Calculated properties

## V_O in a-In-Al-O (In:Al = 2:1), averaged across sites
DD-PBE0 + transition-state theory with r2SCAN prefactors results
remark: a learned potential made the glass; not checked against measurements; in r2SCAN it would probably ionise first at most sites; a larger cell would probably lower r2SCAN's barrier at most sites
log10 of the lowest-barrier hop's rate per second (charge 0, the vacancy moves, at 100 °C): -7.9
log10 of the lowest-barrier hop's rate per second (charge 0, the vacancy moves, at 250 °C): -1.8
log10 of the lowest-barrier hop's rate per second (charge 0, the vacancy moves, at 400 °C): 1.6

## wurtzite GaN, (P_N + P_N) complex, charge +1, spin 1/2, about Cs symmetry, nucleus: Ga with 4 N at 1.93 to 1.95 Å, 5.04 Å from the atom with the most spin, mean of 2 alike
HSE06 results
remark: this charge is never the stable one; the isotropic part lacks core polarization
principal ⁶⁹Ga hyperfine value (smallest in size): 1.46 MHz
principal ⁶⁹Ga hyperfine value (middle in size): 1.97 MHz
principal ⁶⁹Ga hyperfine value (largest in size): 10.0 MHz

## bare Pt(111), reaction CCTBA → CO* + C11H10Co2O5* (dissociative adsorption), 1.07 nm² cell
r2SCAN+rVV10 results
remark: its electronic state is in doubt
Co-C distance at the transition state (a bond that the reaction breaks): 2.53 Å
lower bound on the transition state's imaginary frequency: 175 cm-1

## Ni(NO)(a) → Ni(a) + NO(a) on the Ni2Al3(10-11) surface terminated by Al
rev-vdW-DF2 results
Ni-O distance in the transition state (breaking bond): 2.60 Å
magnitude of the transition state's imaginary frequency (rigid slab): 185 cm-1
net Bader charge on the adsorbate in the transition state: -3.84 e
zero-point correction to the forward barrier: -0.01 eV

## tetragonal Al3 Ti1 (I4/mmm, tetragonal), free-standing 1.83 nm thick (101) film, D0₂₂ structure, 21 atomic layers, Al-terminated on both faces with the cut 0.87 Å above the next Al layer, 300 K, current along [1-1-1]
PBEsol on rescaled r2SCAN geometries results
remark: not checked against measurements
ballistic conductance per width: 9.29 G₀/nm
ballistic conductance per cross-sectional area: 0.393 ×10¹⁵ S/m²
ratio to the bulk's ballistic conductance per area: 0.765
ratio to the bulk's conductivity (at the same constant relaxation time): 0.605

## Ga-site-doped InGaZnO4 (R3m, Si/(Si + Ga) = 4 at.%, N_Si = 4.9×10²⁰ cm⁻³), crystal with separate Ga and Zn layers, neutral dopants in a periodic supercell, undoped r2SCAN lattice parameters, without SOC
TASK on r2SCAN geometries results
remark: the same calculation in HSE06 missed its lab check
theoretical change in the band gap on doping (between the host-like band edges): -0.022 eV

## rutile TiO2 (P42/mnm, tetragonal), Re_Ti defect, total magnetic moment 1 μB for q = +2 and 2 μB for q = +1, metastable configuration at q = +1
r2SCAN results
remark: depends on the cell's size; such energies were too low in their lab check
vertical photoionization energy (electron release from charge +1): 1.26 eV

## aqueous cleavage of the Si-O bond of Si(OH)-O at a bridgehead of the cage Si(OSiH2O)3SiH (a cluster model of SiO2) by water (helped by H3PO4), associative attack at 1 molar etchant, with 3 more water molecules included explicitly
ωB97M-V/SMD//B3LYP-D4 results
remark: this method missed its lab check; the change with temperature is unreliable
Gibbs energy barrier at 80 °C (largest rise from the reactants or any minimum reached first): 101.9 kJ/mol
log10 of the Eyring rate per bond in s⁻¹ (80 °C, 1 mol/L of etchant): -2.2
Gibbs energy barrier at 160 °C (largest rise from the reactants or any minimum reached first): 121.8 kJ/mol
log10 of the Eyring rate per bond in s⁻¹ (160 °C, 1 mol/L of etchant): -1.7

## NO adsorbed on Mo(110) precovered with 2.3 acac per nm², 1.75 nm² cell, acac: acetylacetonate
RPBE//rev-vdW-DF2 results
remark: the same calculation in rev-vdW-DF2 missed its lab check on clean surfaces; the layer has a lower arrangement that the search missed; the clean surface's cell may differ in width
change in adsorption energy from the clean surface (positive if weaker): 0.40 eV

## zinc-blende GaP (F-43m), Mo on Ga's site, net spin 2 μB at charge +1 and 1 μB at charge 0
HSE06 results
remark: such barriers missed their lab check, and real ones can be far lower
classical capture barrier from the configuration-coordinate curves (hole capture at charge 0): 2.18 eV
Marcus capture barrier (hole capture at charge 0): 1.93 eV

## Co1 Si2, open step along [11-2] on the (111) surface, bulk-terminated fluorite, vicinal (597) with 13.2 Å wide terraces capped by a full Si-Co-Si triple layer, one-triple-layer-high step, step termination ranked third by PBEsol energy with chemical potentials midway between their limits, lowest-coordinated atom 4-fold Co, Si-poor by 1 atom per step repeat, mean over Co sites with 7 neighbours inside 2.76 Å
PBEsol results
outward displacement from the bulk site (normal to the vicinal surface): 0.03 Å
mean change in its bond lengths from the bulk: -0.4 %
centre of its occupied d states (relative to the Fermi level): -2.16 eV

## CH2OH on Ir(211) in the presence of preadsorbed Cp (1.6 × 10¹⁴ cm⁻²), A = 1.82 nm²
RPBE//rev-vdW-DF2 results
remark: the same calculation in rev-vdW-DF2 missed its lab check on clean surfaces; an adsorbed state may be short-lived; the clean surface's cell may differ in width
change in adsorption energy from the clean surface (positive if weaker): 0.21 eV

## beta-Ga2O3 (C2/m), interstitial Zn, charge +2, no free-carrier scattering, 1e20 defects/cm³, averaged over directions
r2SCAN + T-matrix and Boltzmann transport results
remark: this method missed its lab check on dopants that give free carriers; the defect's scattering is probably a little low
lattice thermal conductivity at 300 K (free paths limited by boundaries to 20 nm): 4.73 W/(m K)
lattice thermal conductivity at 300 K (free paths limited by boundaries to 100 nm): 7.04 W/(m K)
lattice thermal conductivity at 300 K (free paths limited by boundaries to 1000 nm): 10.5 W/(m K)

## Hf1 O4 Zr1 (Pc, monoclinic), (C_O + Al_Hf) complex, polar orthorhombic phase, Hf and Zr in alternate (001) planes, charge 0, spin 1/2, on the O site with 2 Hf and 1 Zr at a mean 2.11 Å, about C1 symmetry, nucleus: Zr with 7 O at 2.03 to 2.78 Å and 1 C at 2.31 Å, 2.31 Å from the atom with the most spin
DD-PBE0 on HSE06 geometries results
remark: the isotropic part is numerically unsure by about 3 MHz; the isotropic part lacks core polarization
isotropic ⁹¹Zr hyperfine coupling a: 13.0 MHz

## zinc-blende InP (F-43m), Ag on In's site, in its lowest form at each charge
HSE06 results
relaxation volume (charge -2, Fermi level at the valence band top): -3.3 Å³
relaxation volume (charge -2, Fermi level at the conduction band bottom): -31.7 Å³
slope of the formation energy with tensile biaxial strain in the (001) plane (charge -2, Fermi level at the valence band top): 13 meV/%
slope of the formation energy with tensile strain under uniaxial stress along [110] (charge -2, Fermi level at the valence band top): 7 meV/%

## interstitial O near the a-SiO2/a-InGaZnO4 interface in structure model 2, host: amorphous InGaZnO4, depth from interface 2: 4.0 Å, coordination at charge +1: 2 In + 1 Zn, at charge -2: 2 In + 1 Zn
r2SCAN results
remark: one site in one model; the defect moves or rebonds away from this site; not converged with the cell's size; its depth differs with its charge; the same calculation in HSE06 missed its lab check
effective correlation energy U (charge 0): 1.20 eV
effective correlation energy U (charge -1): -0.99 eV

## Ni(CH2CHCH2)2 on Al/Ni-terminated NiAl(110) in the presence of preadsorbed C2H5 (5.3 × 10¹⁴ cm⁻²), A = 0.94 nm²
rev-vdW-DF2 results
remark: the layer has a lower arrangement that the search missed
net Bader charge on the adsorbate: 0.01 e
work function change on adsorption: -0.17 eV
highest harmonic wavenumber of the adsorbate: 3111 cm-1

## hydroxylated α-cristobalite SiO2(101) with 4.9 single silanols per nm², reaction O-CrO2Cl* + H2O → O-CrO2(OH)* + HCl (co-reactant's ligand exchange; following O-H* + CrO2Cl2 → O-CrO2Cl* + HCl; the grafted Cr is bonded to one O of the surface), surface supercell of 1.63 nm²
transition-state theory on RPBE//r2SCAN+rVV10 results
remark: r2SCAN+rVV10 missed its lab check on barriers; this method's largest rise lies between other states
log10 of the rate of crossing the barrier in s⁻¹ (from the gas at 1 Torr, per free site, 100 °C): -6.6
log10 of the rate of crossing the barrier in s⁻¹ (from the gas at 1 Torr, per free site, 200 °C): -4.7
log10 of the rate of crossing the barrier in s⁻¹ (from the gas at 1 Torr, per free site, 300 °C): -3.4
log10 of the rate of crossing the barrier in s⁻¹ (from the gas at 1 Torr, per free site, 400 °C): -2.4
log10 of the rate constant of crossing the barrier in s⁻¹ (from the adsorbed state, 100 °C): 0.5
log10 of the rate constant of crossing the barrier in s⁻¹ (from the adsorbed state, 200 °C): 3.2

## amorphous InZnO_x (In/Zn = 1/1), O atom (bonded to 2 In and 2 Zn; 3.88 Å from the defect) at an O vacancy (charge +2; the missing O was bonded to 2 In and 2 Zn; nearest metals Zn at 2.4 Å, In at 2.5 Å, Zn at 2.7 Å, In at 2.8 Å and Zn at 2.9 Å)
HSE06 on r2SCAN geometries results
remark: such values missed their lab check; a learned potential made the glass
quadrupole coupling C_Q of ¹⁷O: -3.13 MHz

## amorphous Si3N4 with surface NH2 (4.3 nm⁻²) and NH (4.3 nm⁻²), band of the antisymmetric Hf-Cl stretch of Cl bonded to Hf (mixed with the Hf-N stretch of NH2 bonded to Hf and Si; one mode per cell) at the reacting site after the step N-H* + HfCl4 → N-HfCl3* + HCl, simulation cell of 1.2 nm²
PBEsol results
remark: not checked against measurements; one small patch, and a learned potential made the glass; the product may have lower forms; less sure, as it couples to atoms that were held; rough, from few k-points
infrared intensity (per cell, summed over both in-plane directions): 48 km/mol

## rutile SnO2, (Sb_Sn + Al_Sn) complex, charge +1, spin 1/2, about C1 symmetry, nucleus: Sn with 6 O at 2.06 to 2.11 Å, 3.67 Å from the atom with the most spin
HSE06 results
net spin on the atom (in its Voronoi cell): -0.001 electrons

## diffusion of the pair of substitutional Cl and a vacancy on Ir sites along the Σ3 (111)[1-10] symmetric tilt grain boundary in CsCl-type IrAl
PBEsol results
remark: not checked against measurements; a lower path may exist
migration barrier (along [1-10]): 3.10 eV
migration barrier (along [11-2]): 3.10 eV
migration barrier in the easiest direction minus the bulk's: -1.62 eV
migration barrier in the easiest direction minus the bulk's, plus the segregation energy: -4.18 eV

## (001) SnF4 surface, ligand transfer F* + Sn(acac)2 → acac* + SnF(acac), which hands acac to a top Sn atom (originally bonded to 6 F), cell area 1.65 nm²
rev-vdW-DF2//r2SCAN+rVV10 results
remark: r2SCAN+rVV10 missed its lab check on barriers; a higher saddle may lie on the way; the saddle covers only a later part of the step; the saddle covers only part of the step
reverse barrier (from the adsorbed products): 0.07 eV

## m-ZrO2, Ru_Zr defect, charge -3, spin 1/2, about C1 symmetry, nucleus: O with 2 Zr at 1.92 to 2.00 Å, 2.89 Å from the atom with the most spin
PBEsol on HSE06 geometries results
remark: this charge is never the stable one; the sign means little, as η is near 1
quadrupole coupling eQVzz/h of ¹⁷O: 1.16 MHz

## cubic C1 Si1 (F-43m, cubic), P on C's site at the C core of the 30° Shockley partial, Burgers vector 1/6⟨112⟩, line along ⟨110⟩, glide plane (111), core structure: glide set, with its core atoms paired along the line, one defect per 12.3 Å of line
HSE06 on r2SCAN geometries results
remark: the same calculation in r2SCAN missed its lab check in Si
binding energy to the dislocation (positive if they attract, Fermi level 0.53 eV above the valence band): 1.24 eV
binding energy to the dislocation (positive if they attract, Fermi level 2.23 eV above the valence band): 1.24 eV

## the aqueous cleavage of the Si-N bond of Si(NH2)(OH)2-N(SiH3)2 (a cluster model of silicon nitride) by OH⁻ with N(CH3)4⁺, 3 further explicit waters, etchant at 1 mol/L, its parts already together, associative path
ωB97M-V/SMD//B3LYP-D4 results
remark: this method missed its lab check; the change with temperature is unreliable; ωB97M-V's Si-N barriers are far below those from measured etch rates
Gibbs energy barrier at 80 °C (largest rise from the reactants or any minimum reached first): 58.1 kJ/mol
log10 of the Eyring rate per bond in s⁻¹ (80 °C, 1 mol/L of preassociated etchant): 4.3

## amorphous InGaO_x (In/Ga = 1/5), O atom (bonded to 1 In and 2 Ga at 1.84 to 2.26 Å), pristine structure from quench run 3
r2SCAN with semicore states results
remark: such values missed their lab check; a learned potential made the glass
quadrupole coupling C_Q of ¹⁷O: 6.12 MHz

## bare α-Al2O3(1-102), C atom (bonded to H, N and C; one of 2 alike) of intact adsorbed pyridine, coverage 0.82 per nm²
r2SCAN on r2SCAN+rVV10 geometries results
Bader charge of C (ground state): 0.44 e
range of the initial-state C 1s shifts over the like atoms (highest less lowest): 0.22 eV

## t-Hf0.25Zr0.75O2:Ba (P42/nmc) with 3.12% Ba on the cation sublattice and 1.56% charge-compensating V_O on the O sublattice, stress-free, Zr24Hf7BaO63 SQS supercell, one configuration
PBEsol results
remark: not checked against measurements
shortest edge of the pseudocubic cell: 5.096 Å
middle edge of the pseudocubic cell: 5.102 Å
longest edge of the pseudocubic cell: 5.172 Å

## gaseous TeHI, name: hydridoiodotellurium
G0W0@ωB97X-D3(BJ)//ωB97X-D3(BJ) results
remark: not checked against measurements
binding energy of occupied level 2 (counted from the highest, with levels of like energy grouped): 10.0 eV
binding energy of occupied level 3 (counted from the highest, with levels of like energy grouped): 10.7 eV
binding energy of occupied level 4 (counted from the highest, with levels of like energy grouped): 11.6 eV
binding energy of occupied level 5 (counted from the highest, with levels of like energy grouped): 13.2 eV
binding energy of occupied level 6 (counted from the highest, with levels of like energy grouped): 19.4 eV
binding energy of occupied level 7 (counted from the highest, with levels of like energy grouped): 22.1 eV

## AlH2Cp adsorbed on Al/Ru-terminated RuAl(110)
r2SCAN+rVV10//rev-vdW-DF2 results
remark: the same calculation in rev-vdW-DF2 missed its lab check on binding energies; an adsorbate's ring lies on the surface, and has nearly left its metal; the slab's lower magnetic state isn't used
harmonic free energy of adsorption at 10 Pa (200 °C): -3.36 eV
harmonic free energy of adsorption at 10 Pa (300 °C): -3.06 eV
harmonic free energy of adsorption at 10 Pa (400 °C): -2.77 eV

## amorphous InGaO_x (In/Ga = 3/1), O atom (bonded to 3 In and 1 Ga; 3.55 Å from the defect) at an O vacancy (charge 0; the missing O was bonded to 3 In and 1 Ga; nearest metals Ga at 1.6 Å, In at 2.0 Å, In at 2.3 Å, In at 2.7 Å and Ga at 3.4 Å)
r2SCAN results
remark: not checked against measurements; a learned potential made the glass; it may ionize in a larger cell; with the core hole its sign may differ
initial-state O 1s binding-energy shift (relative to its element's mean in the defect-free film): 0.19 eV
initial-state O 1s binding-energy shift (relative to the same atom without the defect): 0.05 eV